Calculated properties

Q: What does r2SCAN meta-GGA give for ordered Hf₀.₂Zr₀.₈N [I4/mmm, #139] (+2.4% biaxial strain in the (001) plane)?
A: The near-Fermi-level density of states (DOS, window half-width ≈ 0.2 eV) is 0.336 states/eV per atom, the elastic strain energy is 23.16 meV/atom and the average in-plane stress (σxx + σyy)/2 (tensile > 0) is 12.56 GPa.

Task: estimate the MGGAC result for ReNiS₄ [Cmmm, #65].
Answer: near-Fermi-level density of states (DOS, window half-width ≈ 0.2 eV) 0.573 states/eV per atom

Q: What does r2SCAN+SOC give for PtAg₉ [Pmmm, #47] (remark: doubtful: the k-mesh, or the interpolation on it, may be too coarse)?
A: The near-Fermi-level density of states (DOS, window half-width ≈ 0.2 eV) is 0.307 states/eV per atom.

Q: What does rSCAN give for NbPt [Pmma] (+4.5% shear strain between [001] and [100])?
A: The near-Fermi-level density of states (DOS, window half-width ≈ 0.2 eV) is 0.824 states/eV per atom and the average electron speed at the Fermi level is 4.104 10⁵ m/s.

Q: What does r2SCAN+rVV10 give for NiHfSi₂ [Cmcm, #63]?
A: The near-Fermi-level density of states (DOS, window half-width ≈ 0.2 eV) is 0.176 states/eV per atom.

Task: estimate the v2-sregTM result for Pt₃RuY₂Si₄ [P-4m2, #115].
Answer: near-Fermi-level density of states (DOS, window half-width ≈ 0.2 eV) 0.317 states/eV per atom

Q: What does WC give for Rh₂MnIn [P4/mmm, #123]?
A: The near-Fermi-level density of states (DOS, window half-width ≈ 0.2 eV) is 0.587 states/eV per atom, the average electron speed at the Fermi level is 2.953 10⁵ m/s, the spin polarization near EF is 46.82 %, the largest atomic spin magnetic moment is 3.546 μB, the magnetocrystalline anisotropy energy (MAE, easy axis positive) is 0.025 meV/atom and the magneto-crystalline anisotropy energy (MAE) per volume (positive values favour an easy axis) is 0.269 MJ/m³.

Task: estimate the optPBE-vdW result for AlFe₂ScO₆ [P4/mmm, #123].
Answer: near-Fermi-level density of states (DOS, window half-width ≈ 0.2 eV) 0.494 states/eV per atom, spin polarization near EF -36.80 % and largest atomic spin magnetic moment 2.305 μB